Calculated properties

According to DFT-r2SCAN, rhombohedral Ti2Co3Ag2 in R3m (remark: doubtful: two programs disagree under PBEsol) has a spin polarisation near the Fermi level of -8.30 %.
At the DFT-PBEsol level, orthorhombic CrTiH5 in Immm (remark: doubtful) shows a spin polarisation near the Fermi level of -32.80 %.
According to DFT-r2SCAN, hexagonal Mn6NiBi2 in P-62m ((10-10) in-plane biaxial strain of -3%) (remark: doubtful) has a spin polarisation near the Fermi level of 15.68 %.
According to DFT-HSE06, trigonal TiMoReS6 in P3m1 (remark: doubtful) has a spin polarisation near the Fermi level of 15.38 %.
At the DFT-PBEsol level, orthorhombic Pd2Mn in Pnma (remark: not the ground state) shows a spin polarisation near the Fermi level of 19.04 % and a largest spin moment on one atom of 3.822 μB. Experiment gives it an ordered moment of 4 μB (orthorhombic, powder, for Mn, sample with 32 at% Mn, neutron diffraction).
At the DFT-PBEsol level, orthorhombic MnFe8Pt2Pd in Amm2 (applied [001]–[010] shear of +2.25%) (remark: not the ground state) shows a spin polarisation near the Fermi level of -25.82 %, a largest spin moment on one atom of 3.116 μB, an energy relative to the unstrained cell of 0.005 meV/atom and a shear stress of -0.011 GPa.
According to DFT-r2SCAN, Ba2RuPbS6 in P4/mmm (at 3 GPa) (remark: doubtful) has a spin polarisation near the Fermi level of -53.15 %.
According to WC, tetragonal Y2FeAu in P4/mmm has a spin polarisation near the Fermi level of -33.11 %, a magnetocrystalline anisotropy (positive for an easy axis) of -0.216 meV/atom, a magnetocrystalline anisotropy per volume (positive for an easy axis) of -1.690 MJ/m³ and an orbital moment of the most magnetic element of 0.070 μB.
According to r²SCAN+rVV10, tetragonal WCo4Al5 in P4/mmm has a spin polarisation near the Fermi level of 30.83 % and a largest spin moment on one atom of 0.620 μB.
At the DFT-PBEsol level, NaTlRuF6 in F-43m shows a spin polarisation near the Fermi level of -100 % and a largest spin moment on one atom of 1.492 μB.
According to AM05, rhombohedral PbRhF6 in R-3m (remark: doubtful: the smearing may have much effect on the result) has a spin polarisation near the Fermi level of -78.80 % and a largest spin moment on one atom of 0.537 μB.
At the DFT-PBEsol level, CeBiTe in P4/nmm (-4.5% biaxial strain in the (100) plane) shows a spin polarisation near the Fermi level of 85.14 %, a largest spin moment on one atom of 0.649 μB, an energy relative to the unstrained cell of 34.80 meV/atom and a mean in-plane stress, positive in tension of -4.428 GPa.